First-principles data

* Te$_2$O$_5$ in P2$_1$: HSE06 E$_f$ -0.87 eV per atom
* Nb$_4$InBi in P4mm: r²SCAN+rVV10 E$_f$ 0.05 eV per atom
* WRu$_2$Os in Ama2: r2SCAN E$_f$ -0.05 eV per atom
* Pd$_{20}$Sb$_7$ in R-3: r2SCAN E$_f$ -0.44 eV per atom
* Ti$_2$GeSi$_2$Te in P4mm: r2SCAN E$_f$ -0.52 eV per atom
* ThTc$_2$B$_2$ in Fddd: r2SCAN E$_f$ -0.41 eV per atom
* Cs2Sr2Te3 in R-3m: vdW-DF-cx E$_f$ -1.36 eV per atom
* Sc$_2$Hf$_3$C$_2$N$_3$ in I4/mmm: r2SCAN E$_f$ -1.71 eV per atom
* Cs2Hg3C22 in P2/m: r2SCAN E$_f$ -0.04 eV per atom
* Ba3Cu2Ge2O3 in I4/mmm: r²SCAN+rVV10 E$_f$ -1.68 eV per atom
* Co$_7$Au$_9$O$_{16}$ in C2/m, spin polarization neglected: r²SCAN+U E$_f$ -0.71 eV per atom
* Rh$_3$Nb$_4$O$_{14}$ in P4$_2$/mnm: r2SCAN E$_f$ -2.19 eV per atom
* chalcopyrite BeSiP$_2$: HSE06+D3 E$_f$ -0.45 eV per atom
* Sm$_5$Pt$_2$Pb in I4/mcm: r2SCAN E$_f$ -0.94 eV per atom
* Ga$_3$Al$_4$Sb$_7$ in Imm2: r2SCAN E$_f$ -0.25 eV per atom
* HfN$_2$ in Pa-3: r2SCAN E$_f$ -0.95 eV per atom
* Mg32OTe31 in P-43m: r²SCAN+rVV10 E$_f$ -1.06 eV per atom
* CsSc$_{10}$Hf$_4$Te$_{24}$ in C2/m: r²SCAN+rVV10 E$_f$ -1.26 eV per atom
* CoGa$_2$Al$_2$ in P4mm: r2SCAN E$_f$ -0.05 eV per atom
* PbCu$_{16}$Zn$_8$Si$_7$Te$_{16}$S$_{16}$ in P2: r²SCANh E$_f$ -0.45 eV per atom
* MgAg$_6$Al$_2$ in Immm: r2SCAN E$_f$ -0.08 eV per atom
* Ti$_3$ZnC in Pm-3m: r2SCAN E$_f$ -0.56 eV per atom
* W$_2$Se$_3$S in P6$_3$/mmc: r2SCAN E$_f$ -0.68 eV per atom
* ZnCrO4 in Cmcm: r²SCAN+rVV10 E$_f$ -1.81 eV per atom
* Ni$_5$Rh$_2$O$_8$ in Immm: r²SCAN+U E$_f$ -1.06 eV per atom
* Pt$_{14}$ZnGe in R3m: r2SCAN E$_f$ -0.14 eV per atom
* GaSiSe in R-3m: vdW-DF-cx E$_f$ -0.36 eV per atom
* AuReN2 in P63/mmc: PBEsol E$_f$ -0.09 eV per atom
* Rh$_2$TiIn in C2/m: r2SCAN E$_f$ -0.73 eV per atom
* brownmillerite-type Ca$_2$Al$_2$O$_5$: r2SCAN E$_f$ -3.31 eV per atom [expt.: Ca2Al2O5 (phase not stated): formation enthalpy -707 kcal/mol (298 K)]
* TiO(NO3)2 in Fdd2: r²SCAN+U+rVV10 E$_f$ -1.12 eV per atom
* Sc$_3$NiSi$_3$ in C2/m: r2SCAN E$_f$ -0.89 eV per atom